Computed values

CrPt9Zn2 in P4/mmm; DFT-r2SCAN; magnitude of the Cr spin magnetic moment with spin-orbit coupling 2.96 Bohr magnetons
copper uranium tin sulfide (CuUSn2S5) in Cmc21, orthorhombic; r²SCAN+rVV10; magnitude of the U spin magnetic moment with spin-orbit coupling 1.12 Bohr magnetons